Calculated properties

RPBE//r2SCAN+rVV10 gives the etch step *MoF + *F → MoF2(g) (the Mo is an adatom, and takes F from the terrace) on (110) surface of molybdenum carrying 3.6 F per nm² on the terrace (1.12 nm² slab cell) (remark: not checked against measurements; the open-shell product is less sure) an overall reaction energy to the desorbed products of 4.14 eV, an energy of the desorbed gaseous product relative to its adsorbed state of 3.84 eV and a product desorption energy from the most stable adsorption geometry found of 4.28 eV.